At the HSE06 ΔSCF on r2SCAN+rVV10 geometries level, a Zr atom (in C6H16N2Zr; bonded to 2 N, and to 2 O of the surface) of the adsorbed product of the step O-H* + O-Zr(NEtMe)3* → (O)2Zr(NEtMe)2* + HNEtMe (earlier: Zr(NEtMe)4 binds at O-H and loses NEtMe as HNEtMe) on a-InGaZnO₄ with OH coverage of 6.9 nm⁻² (adsorbed at a surface density of 0.86 × 10¹⁴ per cm²) (remark: its lab check passed, but had no case like this; one small patch, and a learned potential made the glass; the surface is metastable, as it has a lower form; its calibration, in a metal, may not carry over; the product may have lower forms; less sure for a transition metal in a compound) shows a Zr 3d5/2 binding energy (referenced to the vacuum level of the adsorbate-free surface, calibrated to one measured line) of 185.26 eV.
According to r2SCAN ΔSCF on r2SCAN+rVV10 geometries, a surface Zr atom (bonded to 6 O, and to F of the adsorbate; 1.1 Å below the adsorbate-free surface's top heavy atom; one of 2 alike) beside intact adsorbed hexafluorobutadiene on bare (-111) surface of monoclinic ZrO₂ (adsorbed at a surface density of 0.75 × 10¹⁴ per cm²) (remark: its lab check passed, but had no case like this; its calibration, in a metal, may not carry over; at best metastable, as a reacted form is lower; less sure for a transition metal in a compound) has a Zr 3d5/2 binding energy (referenced to the vacuum level of the adsorbate-free surface, calibrated to one measured line) of 186.87 eV.
According to PBEsol ΔSCF on r2SCAN+rVV10 geometries, a Zr atom (in a molecule with no bond to the surface; bonded to 3 N and 5 C) of intact adsorbed ZrCp(NMe2)3 on NH₂- and NH-covered beta-phase Si₃N₄(0001) (6.0 and 6.0 per nm², respectively) (adsorbed at a surface density of 0.67 × 10¹⁴ per cm²) (remark: its lab check passed, but had no case like this; its calibration, in a metal, may not carry over; less sure for a transition metal in a compound) has a Zr 3d5/2 binding energy (referenced to the vacuum level of the adsorbate-free surface, calibrated to one measured line) of 184.60 eV.
At the PBEsol ΔSCF on r2SCAN+rVV10 geometries level, a Zr atom (bonded to 3 N and 5 C, and to F of the surface) of intact adsorbed ZrCp(NMe2)3 on fluorinated (-111) surface of monoclinic HfO₂ with 18.3 F atoms per nm² (adsorbed at a surface density of 0.76 × 10¹⁴ per cm²) (remark: its lab check passed, but had no case like this; the surface is metastable, as it has a lower form; partly dissociated, with a bond stretched by over 18%; its calibration, in a metal, may not carry over; a bond of the surface opens; less sure for a transition metal in a compound) shows a Zr 3d5/2 binding energy (referenced to the vacuum level of the adsorbate-free surface, calibrated to one measured line) of 187.13 eV.
According to r2SCAN ΔSCF on r2SCAN+rVV10 geometries, a Zr atom (in C6H18N3Zr; bonded to 3 N, and to 3 O of the surface) of the adsorbed product of the step O-H* + Zr(NMe2)4 → O-Zr(NMe2)3* + HNMe2 on hydroxylated h-La₂O₃(0001) with 10.0 OH nm⁻² (adsorbed at a surface density of 0.83 × 10¹⁴ per cm²) (remark: its lab check passed, but had no case like this; one of several forms of this termination; the surface is metastable, as it has a lower form; its calibration, in a metal, may not carry over; the product may have lower forms; a little less sure, as it converged slowly; less sure for a transition metal in a compound) has a Zr 3d5/2 binding energy (referenced to the vacuum level of the adsorbate-free surface, calibrated to one measured line) of 183.95 eV.
According to r2SCAN ΔSCF on r2SCAN+rVV10 geometries, a Zr atom (bonded to 4 N) of intact adsorbed Zr(NEtMe)4 on pristine Mo(110) (adsorbed at a surface density of 0.65 × 10¹⁴ per cm²) (remark: its lab check passed, but had no case like this; its calibration, in a metal, may not carry over; less sure for a transition metal in a compound) has a BE(Zr 3d5/2) relative to the Fermi edge with single-line experimental calibration of 180.03 eV.